crystal & symmetry & case & method & remark & result \\
\hline
InCrO$_{3}$ & #148 & neutral In-on-Cr antisite, 40-site supercell & DFT-r2SCAN & - & total spin moment per cell 21 Bohr magnetons; maximum atom-resolved spin moment 2.595 Bohr magnetons \\
CsAg$_{3}$F$_{6}$ & #1 & Cd-for-Ag substitution (site 1 of 3), 1/9 substitution & vdW-DF-cx & doubtful & total spin moment per cell 0.000 Bohr magnetons; maximum atom-resolved spin moment 0.000 Bohr magnetons \\
silver indium diselenide (AgInSe$_{2}$) & #166 & Ni-for-Ag substitution, 1/7 substitution & BLYP+U & doubtful: the moment doesn't fit the electron count, so bands are partly filled on this k-mesh & total spin moment per cell 2.007 Bohr magnetons; maximum atom-resolved spin moment 1.574 Bohr magnetons \\
Mg$_{6}$InAl & #123 & Mn-for-Mg substitution (next to 4 In and 8 Mg), 1/24 substitution & PBEsol+SOC & doubtful & total spin moment per cell 3.252 Bohr magnetons \\
In$_{5}$Ga$_{2}$P$_{3}$As$_{4}$ & #8 & neutral In vacancy (site 3 of 5), 42-site supercell & TM & doubtful: the moment doesn't fit the electron count, so bands are partly filled on this k-mesh & total spin moment per cell 0.555 Bohr magnetons; maximum atom-resolved spin moment 0.103 Bohr magnetons \\
Rb4KI5 & Immm & neutral H interstitial, 30-atom cell & DFT-PBEsol & - & total spin moment per cell 1 Bohr magnetons \\
diindium tritelluride (In$_{2}$Te$_{3}$) & #8 & As-for-Te substitution (3-fold site), 1/21 substitution & DFT-r2SCAN & doubtful & total spin moment per cell 0.477 Bohr magnetons; maximum atom-resolved spin moment 0.043 Bohr magnetons \\
cotunnite-type calcium fluoride & - & Sc-for-Ca substitution, 1/8 substitution & DFT-PBEsol & - & total spin moment per cell 1 Bohr magnetons; maximum atom-resolved spin moment 0.574 Bohr magnetons \\
Al$_{5}$P$_{3}$AsSb & #160 & Ge-for-P substitution (site 2 of 3), 1/12 substitution & DFT-PBEsol & doubtful: the moment doesn't fit the electron count, so bands are partly filled on this k-mesh & total spin moment per cell 0.555 Bohr magnetons; maximum atom-resolved spin moment 0.044 Bohr magnetons \\
cubic yttria & #206 & P-for-O substitution, 1/24 substitution & vdW-DF-C09 & - & total spin moment per cell 1 Bohr magnetons; maximum atom-resolved spin moment 0.509 Bohr magnetons \\
chromium(III) iodide (CrI$_{3}$) & #162 & neutral Cr vacancy, 24-site supercell & optB88-vdW & - & total spin moment per cell 12 Bohr magnetons; maximum atom-resolved spin moment 2.951 Bohr magnetons \\
USeO5 & P21/m & N substituting for O (site 1 of 3), 1 in 20 & r2SCAN+D3(BJ) & - & total spin moment per cell 1 Bohr magnetons; maximum atom-resolved spin moment 0.597 Bohr magnetons \\
GaAl$_{7}$N$_{8}$ & #38 & neutral N vacancy (site 1 of 6), 48-site supercell & DFT-r2SCAN & - & total spin moment per cell 1 Bohr magnetons; maximum atom-resolved spin moment 0.091 Bohr magnetons \\
InAl$_{9}$Sb$_{10}$ & #1 & Ti-for-Al substitution (site 9 of 9), 1/18 substitution & rVV10 & - & total spin moment per cell 1 Bohr magnetons; maximum atom-resolved spin moment 0.823 Bohr magnetons \\
silver dimolybdate (Ag$_{2}$Mo$_{2}$O$_{7}$) & #2 & Hg-for-Ag substitution (5-fold site), 1/8 substitution & DFT-PBEsol & doubtful & total spin moment per cell 0.290 Bohr magnetons; maximum atom-resolved spin moment 0.030 Bohr magnetons \\
AsOF & #33 & neutral F vacancy, 24-site supercell & r2SCAN+D3(BJ) & - & total spin moment per cell 1 Bohr magnetons; maximum atom-resolved spin moment 0.201 Bohr magnetons \\
2H-cuprous aluminate & - & Ru-for-Al substitution, 25% Ru substitution & AM05 & doubtful: the moment doesn't fit the electron count, so bands are partly filled on this k-mesh & total spin moment per cell 0.795 Bohr magnetons; maximum atom-resolved spin moment 0.729 Bohr magnetons \\
In$_{2}$Al$_{2}$P$_{3}$As & #156 & neutral In vacancy (site 2 of 2), 32-site supercell & DFT (LDA) & doubtful & total spin moment per cell 0.941 Bohr magnetons \\
InAl$_{4}$N$_{5}$ & #44 & neutral In vacancy, 50-site supercell & OFR2 & - & total spin moment per cell 3 Bohr magnetons; maximum atom-resolved spin moment 0.545 Bohr magnetons \\
two-layer pseudowollastonite (calcium metasilicate) & #15 & Nb-for-Si substitution (site 1 of 2), 1/6 substitution & DFT-PBEsol & - & total spin moment per cell 1 Bohr magnetons \\
Y$_{2}$ScAlN$_{4}$ & #82 & Ge-for-Al substitution, 1/4 substitution & DFT-r2SCAN & doubtful: the moment doesn't fit the electron count, so bands are partly filled on this k-mesh & total spin moment per cell 0.671 Bohr magnetons; maximum atom-resolved spin moment 0.030 Bohr magnetons \\
In$_{4}$GaAl$_{2}$As$_{7}$ & #160 & neutral Al vacancy (site 2 of 2), 42-site supercell & DFT-HSE06 & doubtful & total spin moment per cell 0.500 Bohr magnetons; maximum atom-resolved spin moment 0.093 Bohr magnetons \\
Hf$_{2}$ZrTiS$_{8}$ & #156 & neutral S vacancy (site 8 of 8), 36-site supercell & r2SCAN+D3(BJ)-ATM & doubtful: the moment doesn't fit the electron count, so bands are partly filled on this k-mesh & total spin moment per cell 1.609 Bohr magnetons; maximum atom-resolved spin moment 0.190 Bohr magnetons \\
beta-tellurium trioxide & - & Ta-for-Te substitution, 12.5% Ta substitution & DFT-PBEsol & doubtful & total spin moment per cell 0.387 Bohr magnetons; maximum atom-resolved spin moment 0.020 Bohr magnetons \\
thortveitite-type In2Ge2O7 & C2/m & Ru substituting for In, 1 in 6 & DFT-PBEsol & - & total spin moment per cell 1.074 Bohr magnetons; maximum atom-resolved spin moment 0.709 Bohr magnetons \\
NaBS2 & R-3c & Pb substituting for Na, 16.7% Pb & LC-ωPBE & - & total spin moment per cell 1 Bohr magnetons; maximum atom-resolved spin moment 0.209 Bohr magnetons \\
MgAl2O4 spinel & Fd-3m & Y substituting for Mg, 1 in 8 & DFT-HSE06 & doubtful & total spin moment per cell 0.000 Bohr magnetons; maximum atom-resolved spin moment 0.000 Bohr magnetons \\
zircon lutetium orthovanadate & - & Yb-for-Lu substitution, 1/6 substitution & MS0 & 4f moments left out & total spin moment per cell 0.000 Bohr magnetons; maximum atom-resolved spin moment 0.000 Bohr magnetons \\
Ga$_{2}$AlB$_{2}$As$_{5}$ & #160 & Cd-for-Ga substitution (site 2 of 2), 1/6 substitution & DFT-HSE06 & doubtful & total spin moment per cell 0.000 Bohr magnetons; maximum atom-resolved spin moment 0.000 Bohr magnetons \\
Si$_{7}$CGe$_{6}$ & #146 & neutral F interstitial defect, 28-site supercell & SOGGA & doubtful & total spin moment per cell 0.108 Bohr magnetons; maximum atom-resolved spin moment 0.008 Bohr magnetons \\
zinc blende boron phosphide & #216 & Fe-for-B substitution, 1/27 substitution & PBEsol+U & doubtful: the moment doesn't fit the electron count, so bands are partly filled on this k-mesh & total spin moment per cell 3.596 Bohr magnetons; maximum atom-resolved spin moment 2.841 Bohr magnetons \\
AgNCO & #148 & Cr-for-Ag substitution, 1/6 substitution & r2SCAN+rVV10 & - & total spin moment per cell 5 Bohr magnetons; maximum atom-resolved spin moment 3.582 Bohr magnetons \\